First-principles data

| Crystal | Symmetry | Theory | Volume [Å³ per atom] |
|---|---|---|---|
| Ti₃GeO₈ | P3m1, no. 156 | rigid-ion Morse (force field) | 22.6 |